Calculated properties

| compound | symmetry | system | method | ΔEf [eV per atom] |
|---|---|---|---|---|
| intermetallic Mg2La3Ga | #65 | - | SevenNet-l3i5 (machine-learned potential) | -0.28 |
| SrCaIr2O6 (strontium calcium iridium oxide) | #38 | (1+1) SL | r2SCAN | -1.86 |